Computed values

With transition-state theory on optB88-vdW//r2SCAN+rVV10, we obtain for the reaction O-H* + Hf(NMe2)4 → O-Hf(NMe2)3* + HNMe2 (Hf(NMe2)4 = tetrakis(dimethylamido)hafnium) at a full inhibitor layer of octylphosphonic acid (bound by OctPO3H2 + OH* → PC8H17O3* + H* + H2O; 5.0 per nm²), less one molecule per cell, on amorphous HfO2 film surface with an areal OH density of 6.7/nm² (A = 1.19 nm², P = 10 Pa) (remark: not checked against measurements; from a constrained structure, not a true saddle; one patch of a glass that a learned potential made; the reference layer relaxed to a lower form; with estimated vibrations) a log10 k_fwd (k_fwd in s⁻¹, adsorbed reactant) at 250 °C of -45.4.
Calculations on the reaction O-[C3H9Si]* + WOCl4 → O-WOCl3* + [C3H9Si]Cl at a full inhibitor layer of (dimethylamino)trimethylsilane (bound by SiMe3(NMe2) + H* → SiC3H9* + C2H7N; 2.7 per nm²), less one molecule per cell, on amorphous Al2O3 film surface with an areal OH density of 7.2/nm² (A = 1.11 nm², P = 10 Pa) with transition-state theory on HSE06-D3(BJ)//r2SCAN+rVV10 (remark: not checked against measurements; one patch of a glass that a learned potential made; the slab has a lower form; with estimated vibrations) yield a log10 k_fwd (k_fwd in s⁻¹, adsorbed reactant) at 400 °C of 2.1.
With transition-state theory on optB88-vdW//r2SCAN+rVV10, we obtain for the reaction C6H6O3P* + H* → C6H6 + HO3P* at a full inhibitor layer of phenylphosphonic acid (bound by PhPO3H2 + OH* → PC6H6O3* + H2O; 3.4 per nm²) on amorphous SiO2 with 4.1 OH per nm² (1.45 nm² cell) (remark: r2SCAN+rVV10 missed its lab check on layers' densities and losses; one patch of a glass that a learned potential made; other bonds change too; the loss may only thin the layer; the slab has a lower form; with estimated vibrations) a log10(r_net / s⁻¹) per site at 150 °C, competing reactions neglected of -22.3, a log10(r_net / s⁻¹) per site at 250 °C, competing reactions neglected of -15.6, a log10(r_net / s⁻¹) per site at 350 °C, competing reactions neglected of -11.0 and a log10(r_net / s⁻¹) per site at 450 °C, competing reactions neglected of -7.7.
With transition-state theory on r2SCAN+rVV10, we obtain for the reaction Mo(CO)6 → Mo(CO)5* + CO* at a full inhibitor layer of 1-octanethiol (bound by OctSH → C8H17S* + ½ H2; 5.6 per nm²) on bare TiN(100) slab (A = 1.78 nm², P = 10 Pa) (remark: not checked against measurements; from a constrained structure, not a true saddle; other bonds change too; the final products' energy is unknown; with estimated vibrations) a log10(r_net / s⁻¹) per site at 150 °C, competing reactions neglected of -101.1, a log10(r_net / s⁻¹) per site at 250 °C, competing reactions neglected of -82.2 and a log10(r_net / s⁻¹) per site at 350 °C, competing reactions neglected of -69.3.
Calculations on bis(ethylbenzene)molybdenum adsorbed on a full inhibitor layer of aniline (bound by aniline → C6H6N* + ½ H2; 2.7 per nm²), less one molecule per cell, on bare W(110) (1.48 nm² cell) with r2SCAN+rVV10 (remark: crowded by its periodic images) yield a shortest distance from the molecule's H to the surface's W of 2.92 angstrom, a vertical distance of the precursor's Mo above the undisturbed layer's highest heavy atom of 3.2 angstrom and a Bader net charge of the adsorbate of 0.02 e.
With transition-state theory on optB88-vdW//r2SCAN+rVV10, we obtain for the reaction Hf(NMe2)4 → C8H23HfN4* + H* (by C-H scission; Hf(NMe2)4 = tetrakis(dimethylamido)hafnium) at a full inhibitor layer of octylphosphonic acid (bound by OctPO3H2 → PC8H18O3* + ½ H2; 5.4 per nm²), less one molecule per cell, on bare (111) face of copper (A = 1.48 nm², P = 10 Pa) (remark: not checked against measurements; from a constrained structure, not a true saddle; the inhibitors move aside, over an unknown barrier; the reference layer relaxed to a lower form; with estimated vibrations) a log10 k_fwd (k_fwd in s⁻¹, adsorbed reactant) at 250 °C of -37.4.
Calculations on bis(ethylcyclopentadienyl)ruthenium adsorbed on a full inhibitor layer of 1,3-diisopropylimidazol-2-ylidene (bound by IiPr → C9H15N2* + ½ H2; 1.9 per nm²), less one molecule per cell, on bare (0001) face of ruthenium (A = 1.57 nm² per cell) with r2SCAN+rVV10 (remark: not checked against measurements) yield an adsorption energy of the intact molecule, negative when bound of -0.76 eV.
With r2SCAN+rVV10, we obtain for H2 adsorbed on amorphous TiO2 with 4.1 OH per nm², carrying the product of O-H* + Ru(chd)(CO)3 → O-Ru(CO)3(chd·H)* (A = 1.46 nm² per cell) (remark: not checked against measurements; one patch of a glass that a learned potential made) an adsorption energy of the intact molecule, negative when bound of -0.14 eV.